Calculated properties

| crystal | space group | case | method | remark | K–F nearest-neighbour bond length for charge -1 [angstrom] | displacement of K from the lattice site in charge state -1 [angstrom] | K–F nearest-neighbour bond length for charge -2 [angstrom] | displacement of K from the lattice site in charge state -2 [angstrom] |
|---|---|---|---|---|---|---|---|---|
| alpha-AlF3 | R-3c | K on Al's site | HSE06 | this charge state isn't settled | 2.25 | 0.23 | 2.27 | 0.01 |